low-density amorphous structure of InGaZnO4 at 5.24 grams per cubic centimetre, In atom (bonded to 5 O; 2.12 Å from the defect) at an O vacancy (charge +2; the missing O was bonded to 2 In and 1 Zn; nearest metals In at 2.0 Å, In at 2.1 Å, Zn at 2.3 Å, Ga at 3.1 Å and Zn at 3.2 Å) by r2SCAN (remark: not checked against measurements; a learned potential made the glass; includes a lasting rearrangement of the glass; without the cell's charged background, about 0.2 eV higher per unit of positive charge; with the core hole its sign may differ) => initial-state In 1s binding-energy shift (relative to its element's mean in the defect-free film) 0.09 eV, initial-state In 1s binding-energy shift (relative to the same atom without the defect) 0.33 eV